Computed values

InGaZnO4 in P2/m, W on In's site next to Zn on Ga's site, Ga and Zn ordered in rows, charge 0, spin 1, on the In site with 6 O at a mean 2.19 Å, about Cs symmetry, nucleus: W with 6 O at 2.02 to 2.14 Å, part of the defect and with the most spin
functional: DD-PBE0 on HSE06 geometries
remark: transition-metal guests' couplings missed their lab check; sensitive to the k-mesh; much of the isotropic part may be the PAW potential's error; the PAW potential made test molecules' isotropic parts too large; rough, as it's sensitive to the k-mesh; the orbital term is left out, and may be large; the isotropic part lacks core polarization
A_iso(¹⁸³W): -119 MHz

GaN (gallium mononitride), Wᵢ, charge +2, spin 1, about Cs symmetry, nucleus: W with 4 N at 1.96 to 2.54 Å and 1 Ga at 2.38 Å, part of the defect and with the most spin
functional: HSE06
remark: transition-metal guests' couplings missed their lab check; much of the isotropic part may be the PAW potential's error; the PAW potential made test molecules' isotropic parts too large; the orbital term is left out, and may be large; the isotropic part lacks core polarization; in a test radical the isotropic part was over 25% off the all-electron value
A_iso(¹⁸³W): 139 MHz

GaAs (gallium monoarsenide), W_Ga, charge 0, spin 1/2, about D2d symmetry, nucleus: W with 4 As at 2.45 Å, part of the defect and with the most spin
functional: PBEsol on HSE06 geometries
remark: transition-metal guests' couplings missed their lab check; the ground state is unsure; much of the isotropic part may be the PAW potential's error; the PAW potential made test molecules' isotropic parts too large; the orbital term is left out, and may be large; the isotropic part lacks core polarization
A_iso(¹⁸³W): -24.9 MHz